{"compound": "cubic C5 Fe12 Mo12", "space_group": "F4̄3m, #216", "method": "r2SCAN", "magnetic moment per atom [μ_B/atom]": 1.1}
{"compound": "monoclinic Cs4 S5 V1", "space_group": "C2/m, #12", "method": "r2SCAN", "magnetic moment per atom [μ_B/atom]": 0.0}
{"compound": "perovskite potassium vanadium trifluoride", "method": "r²SCAN+U", "mass density [g/cm^3]": 3.45, "decomposition energy ΔE_d (compound minus competing phases) [meV/atom]": -22}
{"compound": "monoclinic O5 Sn3 V1", "space_group": "P2₁/c, #14", "method": "r2SCAN", "magnetic moment per atom [μ_B/atom]": 0.0}